First-principles data

[r2SCAN+rVV10] α-cristobalite SiO2(101) with 4.9 single silanols per nm², reaction O-H* + VCl4 → O-VCl3* + HCl (first ligand exchange), 1.63 nm² cell: ZPE(TS) − ZPE(adsorbed state) = -0.11 eV, ZPE contribution to the saddle-point energy relative to the separated reactants = -0.07 eV, zero-point vibrational energy (ZPVE) correction to the adsorption energy of the reactant before it reacts = 0.04 eV, difference in zero-point energy between the separated products and the separated reactants (products minus reactants) = -0.12 eV